First-principles data

[HSE06 on r²SCAN geometries] melt-quenched amorphous InGaZnO4 (quench rate 270 K/ps), H atom (neighbours Zn at 1.72 Å (which has 3 O), In at 1.91 Å (5 O); nearest O at 2.80 and 2.87 Å) at an O vacancy holding one H (charge -1; as H on metal; the missing O was bonded to 2 In and 2 Zn; nearest metals Zn at 1.9 Å, In at 2.0 Å, In at 2.5 Å, Zn at 2.8 Å and In at 3.5 Å) (remark: such values missed their lab check, which had only other elements; a learned potential made the glass; metals trap two of the electrons, and in HSE06 such forms are almost never as stable as charge +1; includes a lasting rearrangement of the glass): NQCC C_Q for ²H = 0.044 MHz, quadrupolar asymmetry parameter η_Q = 0.72